Calculated properties

| Formula | System | Functional | Calculated smallest direct gap [eV] |
|---|---|---|---|
| GaN | (10-10)-oriented film, thickness ≈ 14 Å, Al substituted for the outermost Ga | HSE06@PBE | 3.098 |